- amorphous InGaZnO<sub>4</sub> with a low mass density of 5.24 g cm⁻³, Ga atom (bonded to 4 O; to 5 O without the defect; 2.88 Å from the defect) at interstitial H (charge +1; as a hydroxyl; nearest metals Zn at 2.5 Å, Zn at 2.5 Å, In at 2.8 Å, In at 2.8 Å and Ga at 2.9 Å): r2SCAN (remark: such values missed their lab check; a learned potential made the glass; includes a lasting rearrangement of the glass) quadrupole coupling C_Q of ⁷¹Ga -22.3 MHz, field-gradient asymmetry η 0.22